Simulation summary

Compound, Case, Theory, Remark, Result
amorphous InGaZnO4 of low density (5.53 g/cm³), "Zn atom (bonded to 4 O; 2.78 Å from the defect) at an O vacancy (charge +2; the missing O was bonded to 1 In, 1 Ga and 1 Zn; nearest metals Ga at 1.8 Å, Zn at 1.8 Å, In at 2.2 Å, Zn at 2.8 Å and Zn at 3.3 Å)", HSE06 on r²SCAN geometries, such values missed their lab check; a learned potential made the glass, nuclear quadrupole coupling constant C_Q of ⁶⁷Zn -27.7 MHz
C5H5 adsorbate layer on IrAl(110) terminated by both Al and Ir, in-plane cell area 1.79 nm², r²SCAN+rVV10//rev-vdW-DF2, not checked against measurements; lies above a mixture of thinner and denser layers in rev-vdW-DF2, "E_f per adsorbate at 3.4 nm⁻² (average, referenced to CH4(g) and H2(g)) 5.56 eV"
clean (111) facet of Cu, "reaction Ru(tmm)(CO)3 → Ru(CO)3* + tmm* (Ru(tmm)(CO)3 = tricarbonyl(trimethylenemethane)ruthenium) at a full inhibitor layer of butylamine (bound by BuNH2 → C4H10N* + ½ H2; 6.1 per nm²), A = 1.48 nm² per cell", optB88-vdW//r²SCAN+rVV10, "not checked against measurements; a surface atom is drawn up, over an unknown barrier; from a constrained structure, not a true saddle; its electronic state is in doubt", "apparent barrier (transition state vs. separated reactants) 2.66 eV; E_a from the adsorbed state 3.06 eV; ΔE‡ shift of the TS level by the inhibitor (inhibited − uninhibited, best site on each) 2.76 eV"
"Mo(110), with half a layer of O in threefold hollows (2×1)", "C atom (bonded to 3 H and C; one of 2 alike) of intact adsorbed acetone, coverage 0.89 per nm²", r²SCAN on r²SCAN+rVV10 geometries, -, "Bader effective charge of carbon in the ground state -0.03 e; Bader charge on core-ionised C, counting the hole's positive charge -1.14 e; Bader electrons gained by the adsorbate upon core-hole creation (overestimates the charge transfer) 0.66"